{"compound": "CdI2-type PtSe2", "system": "free-standing 2D crystal, layer count 3", "method": "PBE+D3(BJ)", "cleaving energy [J/m2]": 0.74}
{"compound": "Zr2SnPtS8", "space_group": "C2/m", "system": "free-standing 2D crystal, layer count 2", "method": "SevenNet-0+D3(BJ) (machine-learned potential)", "cleaving energy [J/m2]": 0.45}
{"compound": "Cu2WP2Cl2", "space_group": "Fmm2", "system": "free-standing 2D crystal, 1-layer-thick film", "method": "PBE+D3(BJ)", "cleaving energy [J/m2]": 0.39}
{"compound": "ScInSe3", "space_group": "P3m1", "system": "free-standing 2D crystal, layer count 3", "method": "r²SCAN+D3(BJ)", "cleaving energy [J/m2]": 0.52}
{"compound": "skippenite (Bi2Se2Te)", "space_group": "R-3m", "system": "sheet, 1 layer", "method": "PBE+D3(BJ)", "cleaving energy [J/m2]": 0.42}
{"compound": "GeSb2Se4", "space_group": "R3m", "system": "free-standing 2D crystal, 1-layer-thick film", "method": "vdW-DF-cx", "cleaving energy [J/m2]": 0.44}
{"compound": "rhombohedral Bi2Se3", "system": "free-standing 2D crystal, layer count 2", "method": "PBE+D3(BJ)", "cleaving energy [J/m2]": 0.42}
{"compound": "hexagonal GaTe", "system": "free-standing 2D crystal, layer count 3", "method": "PBEsol+D3", "cleaving energy [J/m2]": 0.33}